Cl-covered Si(001)-2×1, strained by +3.0% in its plane, reaction H(g) + Cl* → HCl(g) (abstraction by a radical) at a surface Si atom, 2.51 nm² cell
functional: transition-state theory on HSE06-D3(BJ)//r²SCAN+rVV10
remark: r2SCAN+rVV10 missed its lab check on barriers
log10 of the rate of crossing the barrier in s⁻¹ (from the gas at 1 Torr, per free site, 400 °C): 3.4
log10 of the rate of crossing the barrier in s⁻¹ (from the gas at 1 Torr, per free site, 600 °C): 4.0
log10 of the rate of crossing the barrier in s⁻¹ (from the gas at 1 Torr, per free site, 800 °C): 4.4
log10 of the rate of crossing the barrier in s⁻¹ (from the gas at 1 Torr, per free site, 1000 °C): 4.7

α-cristobalite SiO2 cut along the (101) plane and hydroxylated to 4.9 Q³ Si–OH groups per nm², etch step (*O)3SiF + CF4(g) → (*O)2SiF2 + *OCF3 (CF4 breaking the Si-O back bond), 1.63 nm² cell
functional: transition-state theory on rev-vdW-DF2//r²SCAN+rVV10
remark: r2SCAN+rVV10 missed its lab check on barriers
log10 of the rate of crossing the barrier in s⁻¹ (from the gas at 1 Torr, per free site, 25 °C): -50.4
log10 of the rate of crossing the barrier in s⁻¹ (from the gas at 1 Torr, per free site, 250 °C): -27.9
log10 of the rate of crossing the barrier in s⁻¹ (from the gas at 1 Torr, per free site, 600 °C): -15.7
log10 of the rate constant of crossing the barrier in s⁻¹ (from the adsorbed state, 25 °C): -42.5
log10 of the rate constant of crossing the barrier in s⁻¹ (from the adsorbed state, 250 °C): -19.2